Computed values

gaseous VO(OiPr)2, name: diisopropoxooxovanadium
functional: ωB97X-D3(BJ)
Hirshfeld atomic charge of V: 0.58 e
Hirshfeld partial charge on the terminal oxygen bound to the central vanadium: -0.36 e
Hirshfeld charge on each isopropoxo ligand: -0.11 e
integrated spin density on the V atom (Hirshfeld partitioning): 1.02
spin population (Hirshfeld) of the terminal oxygen attached to the central vanadium: -0.03
Hirshfeld spin population on each isopropoxo ligand: 0.01

gaseous V(OMe)2, name: dimethoxovanadium
functional: ωB97X-D3(BJ)
Hirshfeld atomic charge of V: 0.43 e
partial charge on each coordinated methoxy group in the Hirshfeld scheme: -0.22 e
integrated spin density on the V atom (Hirshfeld partitioning): 2.99
Hirshfeld spin population per methoxide ligand: 0